Calculated properties

Formula & System & Theory & Remark & +1/0 transition energy above the valence-band top of single-layer WSe$_{2}$ [eV] \\
\hline
W vacancy near the amorphous HfO$_{2}$/monolayer WSe$_{2}$ interface & 3.2 Å deep in single-layer WSe$_{2}$ (interface 2), Se-coordinated site, CN = 6 & TASK & one site in one model; one charge is only metastable; the same calculation in HSE06 missed its lab check & -0.17 \\